Computed values

According to r2SCAN, MgPd2Sn (Fm-3m) has a shear modulus of 41.3 GPa, a Young's modulus of 112 GPa, a Poisson ratio of 0.35, a density of 8.85 g/cm³, a hydrostatic bulk modulus of 127 GPa and a universal anisotropy index of 2.1.
According to r2SCAN, Zr2Cd (I4/mmm) has a shear modulus of 33.3 GPa, a Young's modulus of 88.5 GPa, a Poisson ratio of 0.33, a density of 7.34 g/cm³, a hydrostatic bulk modulus of 85.2 GPa and a universal anisotropy index of 2.0.
At the r2SCAN level, EuO4PRb (Pnma) shows a shear modulus of 25.7 GPa, a Young's modulus of 67.8 GPa, a Poisson ratio of 0.32, a density of 5.37 g/cm³, a hydrostatic bulk modulus of 62.2 GPa and a universal anisotropy index of 1.1.
At the r2SCAN level, BNi2Zn (C2/m) shows a shear modulus of 75.1 GPa, a Young's modulus of 199 GPa, a Poisson ratio of 0.33, a density of 8.15 g/cm³, a hydrostatic bulk modulus of 191 GPa and a universal anisotropy index of 1.3.
At the r2SCAN level, La2Pt4ScZn3 (P-4m2) shows a shear modulus of 27.7 GPa, a Young's modulus of 76.9 GPa, a Poisson ratio of 0.39, a density of 10.8 g/cm³, a hydrostatic bulk modulus of 112 GPa and a universal anisotropy index of 0.22.
At the r2SCAN level, OScY2Zn (P4/mmm) shows a shear modulus of 64.3 GPa, a Young's modulus of 156 GPa, a Poisson ratio of 0.22, a density of 5.20 g/cm³, a hydrostatic bulk modulus of 91.3 GPa and a universal anisotropy index of 0.09.
At the r2SCAN+U level, orthorhombic lutetium manganite shows a shear modulus of 77.4 GPa, a Young's modulus of 203 GPa, a Poisson ratio of 0.31, a density of 8.38 g/cm³, a hydrostatic bulk modulus of 181 GPa and a universal anisotropy index of 0.27.
According to r2SCAN, ScCu2Zn (Fm-3m) has a shear modulus of 33.6 GPa, a Young's modulus of 91.7 GPa, a Poisson ratio of 0.36, a density of 6.85 g/cm³, a hydrostatic bulk modulus of 112 GPa and a universal anisotropy index of 0.76.
According to r2SCAN+rVV10, Br10NiSc6 (P-1) has a shear modulus of 20.9 GPa, a Young's modulus of 50.8 GPa, a Poisson ratio of 0.21, a density of 4.23 g/cm³, a hydrostatic bulk modulus of 28.8 GPa and a universal anisotropy index of 0.37.
According to r2SCAN+rVV10, Sr8AsN4 (C2/m) has a shear modulus of 15.9 GPa, a Young's modulus of 41.5 GPa, a Poisson ratio of 0.30, a density of 3.73 g/cm³, a hydrostatic bulk modulus of 34.1 GPa and a universal anisotropy index of 1.7.
According to r2SCAN, AgMn3S8Sn2 (R3m) has a shear modulus of 17.5 GPa, a Young's modulus of 48.4 GPa, a Poisson ratio of 0.38, a density of 4.31 g/cm³, a hydrostatic bulk modulus of 68.4 GPa and a universal anisotropy index of 2.9.
According to r2SCAN, FeN4SrZr2 (Cmcm) has a shear modulus of 103 GPa, a Young's modulus of 257 GPa, a Poisson ratio of 0.25, a density of 6.07 g/cm³, a hydrostatic bulk modulus of 172 GPa and a universal anisotropy index of 0.09.
At the r2SCAN+rVV10 level, PtTaTe5 (Cmcm) shows a shear modulus of 18.7 GPa, a Young's modulus of 48.1 GPa, a Poisson ratio of 0.28, a density of 8.52 g/cm³, a hydrostatic bulk modulus of 29.3 GPa and a universal anisotropy index of 6.7.
At the r2SCAN level, C2S3Sc6Se (C2/m) shows a shear modulus of 80.4 GPa, a Young's modulus of 195 GPa, a Poisson ratio of 0.21, a density of 3.92 g/cm³, a hydrostatic bulk modulus of 112 GPa and a universal anisotropy index of 0.10.
According to r2SCAN, B4ErRe (Pbam) has a shear modulus of 206 GPa, a Young's modulus of 483 GPa, a Poisson ratio of 0.17, a density of 10.8 g/cm³, a hydrostatic bulk modulus of 245 GPa and a universal anisotropy index of 0.02.
At the r2SCAN level, cubic trilithium bismuthide shows a shear modulus of 23.7 GPa, a Young's modulus of 56.1 GPa, a Poisson ratio of 0.18, a density of 5.07 g/cm³, a hydrostatic bulk modulus of 29.7 GPa and a universal anisotropy index of 3.6. When it is measured, the density is 5.03 g/cm³ (cubic, X-ray).
According to r2SCAN+rVV10, SbTeSe (C2/m) has a shear modulus of 13.4 GPa, a Young's modulus of 34.2 GPa, a Poisson ratio of 0.28, a density of 5.96 g/cm³, a hydrostatic bulk modulus of 25.8 GPa and a universal anisotropy index of 3.4.
According to r2SCAN, AlCu3Pd4 (I4/mmm) has a shear modulus of 53.8 GPa, a Young's modulus of 146 GPa, a Poisson ratio of 0.36, a density of 10 g/cm³, a hydrostatic bulk modulus of 176 GPa and a universal anisotropy index of 3.9.
At the r2SCAN level, FeMo5Nb6 (Immm) shows a shear modulus of 76.5 GPa, a Young's modulus of 204 GPa, a Poisson ratio of 0.34, a density of 9.23 g/cm³, a hydrostatic bulk modulus of 209 GPa and a universal anisotropy index of 0.69.
At the r2SCAN level, Ho7Rh3 (P63mc) shows a shear modulus of 22.3 GPa, a Young's modulus of 60.0 GPa, a Poisson ratio of 0.35, a density of 9.76 g/cm³, a hydrostatic bulk modulus of 63.6 GPa and a universal anisotropy index of 0.14.
At the r2SCAN+U+rVV10 level, Cr2MoO8 (Cmm2) shows a shear modulus of 36.2 GPa, a Young's modulus of 93.2 GPa, a Poisson ratio of 0.29, a density of 3.79 g/cm³, a hydrostatic bulk modulus of 37.1 GPa and a universal anisotropy index of 5.7.
At the r2SCAN level, InS8Ti4 (R-3m) shows a shear modulus of 29.9 GPa, a Young's modulus of 68.1 GPa, a Poisson ratio of 0.14, a density of 3.36 g/cm³, a hydrostatic bulk modulus of 22.1 GPa and a universal anisotropy index of 3.1.
According to r2SCAN, Sr4Au9In13 (P-6m2) has a shear modulus of 20.7 GPa, a Young's modulus of 56.2 GPa, a Poisson ratio of 0.36, a density of 9.54 g/cm³, a hydrostatic bulk modulus of 67.3 GPa and a universal anisotropy index of 0.13.
According to r2SCAN, Fe8Nb3Zr (R3m) has a shear modulus of 90.8 GPa, a Young's modulus of 229 GPa, a Poisson ratio of 0.26, a density of 8.08 g/cm³, a hydrostatic bulk modulus of 160 GPa and a universal anisotropy index of 0.07.
According to r2SCAN, cuprous sulfide (R-3m) has a shear modulus of 11.6 GPa, a Young's modulus of 30.0 GPa, a Poisson ratio of 0.29, a density of 4.40 g/cm³, a hydrostatic bulk modulus of 18.0 GPa and a universal anisotropy index of 9.8. In the lab, Cu2S (phase not stated) shows a density of 5.6 g/cm³ (293 to 298 K).
At the r2SCAN level, AuCa8Ga2 (C2/m) shows a shear modulus of 17.3 GPa, a Young's modulus of 43.1 GPa, a Poisson ratio of 0.25, a density of 3.25 g/cm³, a hydrostatic bulk modulus of 27.7 GPa and a universal anisotropy index of 0.78.
According to r2SCAN, PbUSiO6·H2O (P21/c) has a shear modulus of 34.8 GPa, a Young's modulus of 89.4 GPa, a Poisson ratio of 0.28, a density of 6.47 g/cm³, a hydrostatic bulk modulus of 64.9 GPa and a universal anisotropy index of 0.79. Measurements on it find a density of 6.5 g/cm³ (kasolite, natural mineral).
According to r2SCAN, Cr2NiPd9 (P4/mmm) has a shear modulus of 60.5 GPa, a Young's modulus of 162 GPa, a Poisson ratio of 0.34, a density of 10.7 g/cm³, a hydrostatic bulk modulus of 173 GPa and a universal anisotropy index of 1.2.
At the r2SCAN level, Ga6Mn2Zr3 (Pmmn) shows a shear modulus of 72.7 GPa, a Young's modulus of 177 GPa, a Poisson ratio of 0.21, a density of 7.13 g/cm³, a hydrostatic bulk modulus of 103 GPa and a universal anisotropy index of 0.05.
According to r2SCAN+rVV10, Br10K3ORe2 (I422) has a shear modulus of 10.5 GPa, a Young's modulus of 26.9 GPa, a Poisson ratio of 0.28, a density of 4.63 g/cm³, a hydrostatic bulk modulus of 19.9 GPa and a universal anisotropy index of 0.04.
At the r2SCAN+U+rVV10 level, dicesium chromium tetrachloride (I4/mmm) shows a shear modulus of 7.0 GPa, a Young's modulus of 19.0 GPa, a Poisson ratio of 0.36, a density of 3.54 g/cm³, a hydrostatic bulk modulus of 22.7 GPa and a universal anisotropy index of 5.7.
According to r2SCAN+rVV10, Cu2InGaTe2Se2 (C2) has a shear modulus of 25.1 GPa, a Young's modulus of 66.2 GPa, a Poisson ratio of 0.32, a density of 5.89 g/cm³, a hydrostatic bulk modulus of 60.5 GPa and a universal anisotropy index of 0.81.